Simulation summary

compound; symmetry; functional; calculated Eg^dir [eV]; mass density [g/cm3]; lab value
beryllium selenide; Pmna; r2SCANh; 1.79; 4.17; BeSe (zincblende, F-43m): smallest direct gap = 5.5 eV (direct gap at zone centre), density = 4.32 g/cm³ (calculated density)